Simulation summary

[r²SCAN+U] tetragonal Be4CuO5 [P4_2/mmc]: max. atomic moment = 0.66 Bohr magnetons, magnetic polarization J = 0.00 T, energy gain of the FM state over the most stable alternative spin configuration = -3 meV per magnetic atom
[r²SCAN] orthorhombic MoSr2OS3 [Cmcm]: max. atomic moment = 0.83 Bohr magnetons, magnetic polarization J = 0.00 T, energy gain of the FM state over the most stable alternative spin configuration = -81.7 meV per magnetic atom
[r²SCAN] hexagonal CrMoK2As2 [P-6] (remark: the magnetic order is undecided): max. atomic moment = 2.85 Bohr magnetons, magnetic polarization J = 0.05 T, abs((N_↑ − N_↓)/(N_↑ + N_↓)) at EF = 24 %, energy gain of the FM state over the most stable alternative spin configuration = -11 meV per magnetic atom
[r²SCAN] Cu11O5 [P-1]: max. atomic moment = 0.57 Bohr magnetons, magnetic polarization J = 0.01 T, abs((N_↑ − N_↓)/(N_↑ + N_↓)) at EF = 28 %, energy gain of the FM state over the most stable alternative spin configuration = -29.5 meV per magnetic atom